Computed values

HgCd2S2Se(11-20) surface (P3m1), 8.4 Å thick film by PET-OMat-S (machine-learned potential) → surface formation energy 0.24 J m-2
K3B2Ta3O12 (P-62m) by PBEsol → formation energy from the elements -2.71 eV atom⁻¹
molybdenum diarsenide (MoAs2) (I4/mmm), neutral As monovacancy, 27-site supercell by LDA → DOS within ~0.4 eV of EF 0.580 states/eV per atom
hafnium(IV) silicate (HfSiO4) (P21/c), (001) surface plane, 7.5 Å thick film by SevenNet-l3i5 (machine-learned potential) → surface formation energy 1.11 J m-2
BaMoS4(001) surface (I41/a), 16.2 Å thick film by PET-OMat-S (machine-learned potential) → surface formation energy 0.12 J m-2
TaVO5(010) surface (P21/m), 3.7 Å thick film by r²SCAN+rVV10 → conduction band minimum below the vacuum level 4.94 eV
antimony(III) selenide (Sb2Se3) (Pnma), freestanding sheet, layer count 1 by HSE06@PBE → conduction band minimum below the vacuum level 4.15 eV [measured: Sb2Se3 (Pnma): electron affinity = 4.15 eV]
SnGe4C (P3m1) by PET-MAD-S 1.6 (machine-learned potential) → C44 34.54 GPa